DFT results

Compound & Case & Theory & Remark & Mean electrostatic potential at layer 2's atoms minus layer 1's (from the bottom) [mV] & Mean electrostatic potential at layer 3's atoms minus layer 2's (from the bottom) [mV] & Mean electrostatic potential at layer 4's atoms minus layer 3's (from the bottom) [mV] & Mean electrostatic potential at layer 5's atoms minus layer 4's (from the bottom) [mV] \\
\hline
5-layer stack of MoS2 in AbA BcB CaC BcB CbC stacking & stacking order: bottom → top, anions: uppercase & rev-vdW-DF2 with spin-orbit coupling & not checked against measurements & -52.8 & -61.3 & 59.7 & -9.0 \\
5-layer stack of WS2 in AbA BcB CaC AcA BaB stacking & stacking order: bottom → top, anions: uppercase & optB86b-vdW & not checked against measurements & -49.7 & -57.8 & -0.1 & 49.7 \\